DFT results

| compound | case | theory | remark | result |
|---|---|---|---|---|
| As vacancy near the Al2O3/cation-terminated In0.5Ga0.5As(001) interface | 4.9 Å into the In0.5Ga0.5As from interface 1, the upper cation-terminated (001) face of In0.5Ga0.5As against Al2O3, at a site bonded to 2 Ga + 2 In, Fermi level at the VBM of In0.5Ga0.5As, against grey As | HSE06 | one site in one model; not converged with the cell's size; not checked against measurements | E^f (q = +3) 2.67 eV; E^f (q = +2) 2.70 eV |
| In-Ga-Zn oxide (amorphous, 5:1:6 metal atomic ratio) | O atom (bonded to 3 In and 1 Zn at 1.99 to 2.20 Å), defect-free, quenched sample 6 | r2SCAN with semicore states | such values missed their lab check; a learned potential made the glass | ¹⁷O quadrupole coupling constant (C_Q) 3.20 MHz |